DFT results

[HSE06 (partly with r2SCAN force constants) + T-matrix and Boltzmann transport] 3C-silicon carbide, Zn_Si, q = -2, defect density 1×10²⁰ cm⁻³, without phonon-carrier scattering (remark: the same calculation in r2SCAN missed its lab check on dopants that give free carriers; may not be converged in the phonon mesh): lattice thermal conductivity at 300 K (with only the defect's mass change) = 299 W/(m K)